r²SCAN run on La₃SbN₂ (011) (space group Pmmn), top layer Sb, then 2 La, from the bulk band edges finished: conduction band minimum below the vacuum level = 2.36 eV
r²SCAN run on SrAgTeF (100) (space group P4/nmm), top layer SrAgTeF, then SrAgTeF finished: filled surface-state level above E_v = 0.67 eV, half the trace of the surface stress tensor (tensile positive) = -0.5 N/m